Simulation summary

According to LDA, Hg substituting for In in monoclinic In2S2Se (C2/c) (1 out of 12) (remark: doubtful: it includes the strain energy of another functional's geometry) has a substitution energy of 2.12 eV.
According to BEEF-vdW, Mg substituting for Ti (10-fold site) in tetragonal Ti3Cu4 (I4/mmm) (1 out of 15) (remark: doubtful: it includes the strain energy of another functional's geometry) has a substitution energy of 0.12 eV.